Computed values

Formula  Symmetry  System  Functional  Softest optical mode frequency at q = 0 (negative if unstable) [cm^-1]
L12 NbRu₃  #221  +1% [001] uniaxial strain  DFT-LDA  142.8
Zn₂SiGeSe₆  #146  +1.5% [0001] uniaxial strain  r2SCAN+D3(BJ)  63.70
diniobium carbide (Nb₂C)  #164  -1.2% [0001] uniaxial strain  CHGNet 0.3.0 (machine-learned potential)  64.90
cubic copper nitride  -  -  HISS  110.0
W₃Ge₅As  #5  -  GGA-PBEsol  95.80
SrCa₂SiCl₂  #71  keeping the SrPb₂SiCl₂ lattice  rVV10  -51.03
CrB-type YGe  -  under uniaxial strain of -3.6% in the [100] direction, other dimensions fixed  r2SCAN meta-GGA  113.7
Cu₂SiSe₃  #44  under an applied pressure of 1 GPa  r2SCAN meta-GGA  51.93